Crystal & Symmetry & System & Functional & Remark & Result & lab value \\
\hline
anatase-type SnO$_2$ & - & - & rSCAN & - & formation energy -1.89 eV atom⁻¹ & SnO2 (rutile, P42/mnm): formation enthalpy -2.006 eV/atom \\
MgHg$_2$Zn$_3$Te$_6$ & Pmm2 & at 4 GPa & DFT-PBEsol & - & m$_e$* 0.07 m_0 & - \\
Zn$_3$STe$_2$ & Imm2 & - & DFT-r2SCAN & - & hole effective mass (harmonic mean over directions) 0.268 m_0 & - \\
C$_3$H$_9$ISn & P2$_1$/m & - & r2SCAN+D3(BJ) & - & calculated density 2.550 g/cm3; average nearest-neighbor distance 1.284 Å; unit-cell edge length a 6.709 Å; unit-cell parameter b 8.253 Å; lattice constant c 6.869 Å; lattice angle β of the conventional cell 95.37 ° & - \\
CrRu$_2$MgZn & Pmmn & - & DFT-r2SCAN & doubtful: it includes the strain energy of another functional's geometry & formation energy 0.04 eV atom⁻¹ & - \\
AuMnO$_2$ & R-3m & - & mBEEF & - & cell volume per atom 12.5 Å³/atom & - \\
SnSiGeO6 & P1 & +2.4% biaxial strain in the (010) plane & DFT-r2SCAN & - & m$_e$* 0.48 m_0 & - \\
C$_4$H$_5$F$_2$NO$_2$ & P2$_1$/c & at 3 GPa & r2SCAN+D3(BJ) & - & distance from C to its farthest first-shell neighbor 1.501 Å; relative change in volume ΔV/V$_0$ -11.73 % & - \\
C$_8$H$_{10}$N$_{14}$O$_4$ & P-1 & +2% biaxial strain in the (001) plane & rVV10 & doubtful & m$_e$* 4.48 m_0 & - \\
SiCl4 & I-43m & at 1.5 GPa & r2SCAN+D3(BJ) & - & m$_e$* 0.83 m_0 & - \\
Sr$_2$SiO$_4$ & I4/mmm & - & MACE-MPA-0 (machine-learned potential) & without LO-TO splitting & maximum zone-center phonon frequency (no LO-TO splitting) 579 cm-1 & - \\
Fe$_7$Sn$_7$F$_{34}$ & C2/m & on the lattice of Fe7Pb7F34 & DFT-PBEsol & - & magnetic moment per atom 0.71 Bohr magnetons per atom & - \\
Sc3Au2Zn4 & C2/m & - & SevenNet-0 (machine-learned potential) & - & cell volume per atom 18.2 Å³/atom & - \\
Co$_2$PtNi & P4/mmm & - & EAM (force field) & - & bulk modulus B 198 GPa & - \\
Bi$_2$Ga$_2$Te$_3$S$_3$ & Pm & - & HSE06+D3 & - & calculated density 6.400 g/cm3; average nearest-neighbor distance 2.634 Å; unit-cell edge length a 6.969 Å; unit-cell parameter b 3.905 Å; lattice constant c 9.989 Å; lattice angle β of the conventional cell 98.44 ° & - \\
Mg$_4$ZrAg$_5$ & P4/mmm & +0.5% biaxial strain in the (110) plane & DFT-r2SCAN & - & cell volume per atom 18.4 Å³/atom & - \\